CaAuZn2 (space group Cmcm, orthorhombic), (010) surface, 9.9 Å thick layer by LDA (remark: doubtful) -> D(E) averaged from about 0.2 eV below to about 0.2 eV above E_F 0.580 states/eV per atom
RuPt14Pd (space group P4/mmm, tetragonal), Ru_Pt (q = 0) (site 1 of 5), supercell of 32 atoms by r²SCAN -> average outward displacement of the defect's nearest neighbors -0.029 angstrom, displacement d_max of the most displaced host atom 0.038 angstrom
Y2Ni2Ga (space group Immm, orthorhombic) by r²SCAN -> D(E) averaged from about 0.2 eV below to about 0.2 eV above E_F 0.627 states/eV per atom
LuScS2Br2 (space group Pmm2, orthorhombic), two-dimensional crystal, layer number N = 1 by r²SCAN (remark: doubtful) -> VBM depth below vacuum 7.05 eV